K2Se2Te [Cmc2_1, No. 36] / DD-r2SCANH with spin-orbit coupling / excess of the smallest direct bandgap over the fundamental bandgap at the DD-r2SCANH level 0.15 eV